Computed values

H-covered Si(111), reaction GeH2(g) + H* → GeH3* (insertion in a surface bond) at a surface Si atom, 1.15 nm² cell
functional: r2SCAN+rVV10
remark: not checked against measurements; a lower path may exist
reaction barrier with respect to the adsorbed initial state: 0.09 eV
energy of the activated complex with the isolated reactants taken as zero: -0.85 eV
E_a,rev: 1.45 eV

noncrystalline SiO2 surface with 4.1 OH per 100 Å², etch step (*O)3SiF + H2(g) → (*O)2SiHF + *OH (H2 breaking the Si-O back bond), 1.45 nm² slab cell, reaction at the Si with starting bonds of 1.58 Å to F and 1.60, 1.61 and 1.63 Å to O, of which the 1.63 Å one is cleaved
functional: r2SCAN+rVV10
remark: this method missed its lab check on barriers; one patch of a glass that a learned potential made; one site of one small amorphous model; the reference surface relaxed to a lower form; the surface is metastable, as it has a lower form
activation energy E_a with respect to the adsorbed reactant state: 2.38 eV
transition-state energy minus the sum of the isolated reactant energies: 2.31 eV
E_a,rev: 2.15 eV